Compound; Symmetry; Case; Method; Result
InZr3N5 (indium zirconium nitride); Cm; -; r2SCAN; "density 6.04 g/cm³; energy above competing phases 102 meV/atom; cohesive energy 6.15 eV/atom"
ScAu2Zn intermetallic; Fm-3m; -; r2SCAN; volume 17.4 Å³/atom
Nb2N3 (niobium nitride); Pnma; -; r2SCAN+DMFT at 600 K with a fixed double counting, paramagnetic; "paramagnet's gap by DMFT 0.0 eV; mass enhancement by DMFT 1.06; largest instantaneous local moment along one axis by DMFT 1.51 μB; paramagnet's largest lasting local moment along one axis by DMFT 0.04 μB"
Ge3Te2Se; P-3m1; -; r2SCAN+rVV10; energy of formation -0.06 eV/atom
Fe6CoRhPt; P-3m1; (0001) surface; r2SCAN; surface energy 2.21 J/m2
Na5LiB6O12; C2; -; r2SCAN; "shear modulus 97 GPa; Young's modulus 243 GPa"
ZnRh2SiS6; P21/c; -; r2SCAN+rVV10; volume 17.9 Å³/atom
RbW4O12; Im-3m; -; r2SCAN, harmonic; "lowest optical phonon at Γ (negative if imaginary) by r2SCAN -86 cm⁻¹; highest phonon at Γ without the LO shift by r2SCAN 938 cm⁻¹; lowest phonon among the waves that double the cell (negative if imaginary) by r2SCAN -59 cm⁻¹; most imaginary phonon (negative, or 0 if there is none) by r2SCAN -86 cm⁻¹; top of the phonon spectrum by r2SCAN 997 cm⁻¹"
CaSc2O4 (calcium scandium oxide); Pmmn; (310) facet; r2SCAN; surface energy 1.14 J/m2
Cu2Ti2O5; C2/m; -; r2SCAN; energy of formation -2.31 eV/atom
LaMoN3 (lanthanum molybdenum nitride); Pna21; -; r2SCAN; net moment 0.00 μB/atom
Ba2Zn11Mn2As2Te6Se6; P-4m2; -; r2SCAN+rVV10; lead of parallel spins over the best other order -456 meV per magnetic atom
Y2ZrGeSe6; P-1; -; HSE06+D3; volume 23.3 Å³/atom
Ti2VO4 (titanium vanadium oxide); P1; -; r2SCAN+U; bulk modulus 172 GPa
FeMoCl6 (iron molybdenum chloride); P-62m; (21-30) facet; r2SCAN+U+rVV10; surface energy 0.12 J/m2
AgBi2Te4; R-3m; -; r2SCAN; net moment 0.00 μB/atom
Ti2TaC; C2/m; -; r2SCAN; volume 14.5 Å³/atom
Ag2InAs (silver indium arsenide); F-43m; -; r2SCAN+rVV10; net moment 0.00 μB/atom
Mo4Si; I4/mmm; -; r2SCAN; net moment 0.00 μB/atom
BeP2N4; I-4; -; HSE06; theoretical least direct gap 5.15 eV
Cs5GeO3(NH)(NH2); P1; -; r2SCAN; "shear modulus 6 GPa; Young's modulus 15 GPa"
Sr2CoPd6 intermetallic; Fm-3m; -; r2SCAN; "shear modulus 13 GPa; Young's modulus 38 GPa"
GdAc5O8 (gadolinium actinium oxide); P3m1; -; HSE06; theoretical band gap 0.71 eV
Co6Si2B(10-10) surface; P-62m; -; r2SCAN; work function 4.78 eV
Mn3CoRu4 intermetallic; P-3m1; -; r2SCAN; theoretical band gap 0.00 eV
InTaF3 (indium tantalum fluoride); P-1; -; r2SCAN; volume 17.9 Å³/atom
CsPbSn; I-42m; -; r2SCAN; net moment 0.00 μB/atom
Ba2Sr6Ti5Re3O24; P4/mmm; -; r2SCAN+U; net moment per magnetic atom with spins free to turn 0.00 μB
CuBO2; I-42d; -; HSE06; theoretical least direct gap 3.10 eV
ZnBe5N4 (zinc beryllium nitride); R3m; -; r2SCAN; theoretical band gap 2.81 eV
Mn2Au3Si; P21/m; -; r2SCAN; volume 18.0 Å³/atom
Bi2Cd2Mn3In2Ga2Te8; Pmm2; -; r2SCAN+rVV10; "density 5.72 g/cm³; energy above competing phases 79 meV/atom; cohesive energy 2.96 eV/atom"